{"compound": "WNbTe2S2", "system": "isolated sheet", "method": "DFT-PBEsol", "remark": "doubtful", "work function [eV]": 4.9}
{"compound": "hexagonal Ba2Ag2PBi", "space_group": "P-6m2", "system": "(11-20) facet, 9.4-Å-thick slab", "method": "DFT-PBEsol", "ionization potential [eV]": 3.6}
{"compound": "rhombohedral Sb2SeTe2", "space_group": "R3m", "system": "isolated sheet, 3-layer stack", "method": "r2SCAN+D3(BJ)", "remark": "doubtful", "electron affinity [eV]": 5.2}
{"compound": "monoclinic ScB2N3", "space_group": "C2/m", "system": "(100) facet, 15.9-Å-thick slab", "method": "DFT-PBE", "surface energy [J/m²]": 0.2}
{"compound": "Ni2InSn", "space_group": "Fm-3m", "system": "(110) surface, 9.0 Å film", "method": "DFT-PBE", "surface energy [J/m²]": 0.6}
{"compound": "monoclinic PdCoSi2", "space_group": "P21", "system": "(100) facet, 9.2-Å-thick slab", "method": "DFT-PBEsol", "density of states within about 0.2 eV of the Fermi level [states/eV per atom]": 0.437}
{"compound": "TaTiO4", "space_group": "Cmmm", "system": "(010) surface, 6.8 Å film", "method": "DFT-PBE", "largest spin moment on one atom [μB]": 0.554}
{"compound": "tetragonal TaTiSr2O6", "space_group": "P4/mmm", "system": "neutral Sr monovacancy, 30-atom supercell, elemental reference states", "method": "PET-OMAD-S (machine-learned potential)", "formation energy [eV]": 2.7}
{"compound": "monoclinic BiCdS2I", "space_group": "C2/m", "method": "DFT-r2SCAN", "volume [Å³ per atom]": 28}
{"compound": "PbGeSi6C6Sn2", "space_group": "Pm", "method": "DFT-PBE", "remark": "doubtful: the cell and its end members may not have kept one structure", "energy of mixing from GeSi3C3Sn and PbSi3C3Sn in the Pm structure [meV/atom]": 10.38}
{"compound": "LuAlO3", "space_group": "Imma", "method": "HSE06@PBE", "calculated band gap [eV]": 6.4}
{"compound": "orthorhombic ordered Sn0.5Si0.5O2", "space_group": "Cmmm", "method": "SevenNet-0 (machine-learned potential)", "volume [Å³ per atom]": 10}